yttrium iridium silicide (Y2IrSi2) in No. 12, Ge_Si (next to 1 Ir, 1 Si and 7 Y), 1/12 substitution by PET-OMat-S (machine-learned potential) → substitutional energy -0.03 eV
tetragonal BaWO4, Re_W, 1/4 substitution by DFT-HSE06 (remark: doubtful: it includes the strain energy of another functional's geometry) → substitutional energy 3.47 eV
hafnium cobalt nickel silicide (Hf3Co2Ni4Si6) in No. 12, Pt_Ni (site 1 of 2), 1/12 substitution by DFT-r2SCAN → substitutional energy -0.07 eV
Al2 Fe1 Hf2 Ir2 Mn1 in No. 115, Co_Ir (site 1 of 2), 1/8 substitution by DFT-PBEsol → substitutional energy 1.08 eV
C14 Laves phase HfMn2, Ti_Hf, 1/12 substitution by r2SCAN+rVV10 (remark: doubtful: the cells may be in different spin or electronic states, so their differences needn't come from the stated change) → substitutional energy 0.09 eV
Au7In6Sn2 intermetallic in No. 146, Ge_Sn (10-fold site), 1/4 substitution by r2SCAN+SOC (remark: doubtful: it includes the strain energy of another functional's geometry) → substitutional energy 0.24 eV
HfRuPdGa intermetallic in No. 119, Zr_Hf, 1/8 substitution by r2SCAN+D3(BJ) → substitutional energy 0.07 eV
D019 WIr3 in P63/mmc, Ti substituting for Ir, 1 in 18 by DFT (LDA) (remark: doubtful: it includes the strain energy of another functional's geometry) → substitutional energy -0.46 eV
beryllium phosphide (BeP2) in No. 15, Mg_P (site 2 of 5), 1/32 substitution by mBEEF (remark: doubtful: it includes the strain energy of another functional's geometry) → substitutional energy 2.71 eV
lithium titanium iridium silicide (LiTiIrSi) in No. 216, Mg_Li, 1/16 substitution by DFT-r2SCAN → substitutional energy 1.95 eV
ordered Sr0.75Ca0.25Ag in No. 123, In_Ag, 1/16 substitution by DFT-r2SCAN → substitutional energy -0.58 eV
B2 La1 O6 Sc1 in No. 148, Ba_La, 1/4 substitution by r2SCAN+D3(BJ)-ATM → substitutional energy 4.29 eV
Ti3Ni2Au3 intermetallic in No. 189, Pt_Au, 1/9 substitution by MACE-MPA-0 (machine-learned potential) → substitutional energy -0.86 eV
Sr2Ag4ZnSn3 intermetallic in No. 21, Eu_Sr, 1/6 substitution by DFT-PBEsol → substitutional energy -0.07 eV
MgCuIn4 intermetallic in No. 140, Cd_Mg, 1/4 substitution by r2SCAN+rVV10 → substitutional energy 0.26 eV
Pt2 S2 Se4 Ti1 in No. 164, I_Se (site 1 of 2), 1/16 substitution by rVV10 → substitutional energy 0.35 eV
RuCu4Al10 intermetallic in No. 139, Ge_Al (site 1 of 3), 1/20 substitution by DFT-PBEsol → substitutional energy 0.23 eV
manganese cobalt boride (Mn2Co21B6) in No. 225, Ni_Co (3-fold site), 1/21 substitution by DFT-HSE06 (remark: doubtful: it includes the strain energy of another functional's geometry) → substitutional energy -0.99 eV
Na2 O6 Si1 Te1 in No. 146, Ta_Te, 1/4 substitution by DFT-r2SCAN (remark: doubtful: two programs disagree under PBEsol) → substitutional energy -4.46 eV
Cr3Si-type Ti3Pt, As_Ti, 1/24 substitution by r2SCAN+SOC (remark: doubtful: it includes the strain energy of another functional's geometry) → substitutional energy -0.23 eV
hcp Ag in No. 194, Ni_Ag, 1/36 substitution by DFT-HSE06 (remark: doubtful: it includes the strain energy of another functional's geometry) → substitutional energy 1.08 eV
La5Ru2 intermetallic in No. 2, Ir_Ru, 1/8 substitution by optB88-vdW (remark: doubtful: it includes the strain energy of another functional's geometry) → substitutional energy -1.10 eV
In2Al2PSb3 in Pm, Ge substituting for Sb (site 1 of 3), 1 in 12 by PET-OMat-S (machine-learned potential) → substitutional energy 0.39 eV
beta′-Mg9Si5, Mn_Mg (4-fold site), 1/18 substitution by DFT-PBEsol → substitutional energy 0.75 eV
WC-type ZrTe, Se_Te, 1/18 substitution by DFT-r2SCAN → substitutional energy -0.73 eV
aluminum germanide (Al6Ge5) in No. 167, Br_Ge (4-fold site), 1/20 substitution by mBEEF (remark: doubtful: it includes the strain energy of another functional's geometry) → substitutional energy 1.73 eV
magnesium antimonide (Mg7Sb) in No. 187, In_Mg (site 2 of 3), 1/42 substitution by rSCAN (remark: doubtful: it includes the strain energy of another functional's geometry) → substitutional energy -0.44 eV
MgZn2-type BaMg2, Sr_Ba, 1/12 substitution by DFT-PBEsol → substitutional energy 0.02 eV
magnesium zinc oxide (Mg5ZnO6) in No. 155, N_O (site 1 of 3), 1/24 substitution by DFT (LDA) (remark: doubtful: it includes the strain energy of another functional's geometry) → substitutional energy 5.88 eV
C3 Si7 in No. 8, Bi_Si (site 4 of 7), 1/21 substitution by DFT-HSE06 → substitutional energy 2.24 eV
Cu2 Hg1 S1 Sn1 Te3 in No. 8, In_Hg, 1/4 substitution by r2SCAN+SOC (remark: doubtful: it includes the strain energy of another functional's geometry) → substitutional energy -0.16 eV
P1 S2 Zr2 in No. 166, Cl_S, 1/14 substitution by r2SCAN+D3(BJ) → substitutional energy -0.40 eV